Simulation summary

[HSE] alpha-Al₂O₃ in R3̄c, point defect Fe_Al, charge -1, spin 2, about C1 symmetry, nucleus: Al with 6 O at 1.86 to 1.99 Å, 3.44 Å from the atom with the most spin (remark: the isotropic part lacks core polarization): principal ²⁷Al hyperfine value (smallest in size) = 1.02 MHz, principal ²⁷Al hyperfine value (middle in size) = 1.16 MHz, principal ²⁷Al hyperfine value (largest in size) = 2.76 MHz
[HSE] AlN, O_N-v_N, charge -1, spin 1/2, about Cs symmetry, nucleus: Al with 2 N at 2.01 to 2.02 Å and 1 Al at 2.61 Å, with the most spin (remark: the isotropic part lacks core polarization): principal ²⁷Al hyperfine value (smallest in size) = -12.5 MHz, principal ²⁷Al hyperfine value (middle in size) = -22.8 MHz, principal ²⁷Al hyperfine value (largest in size) = 33.9 MHz